Ag2LaLiP2, thin film exposing the (10-10) face, ca. 15 Å thick, in the ordered crystal's own setting, outermost Ag sites occupied by Au by mBEEF -> VBM depth below vacuum 3.73 eV